Calculations on AuRuTa2 [#51] with DFT (r2SCAN) yield a volume of 16.7 Å^3/atom.
With HSE06 with spin-orbit coupling where it matters, averaged at 300 K, over all directions, we obtain for MgPH [#40] an avg. mh* at the HSE06 level of 0.53 m_e.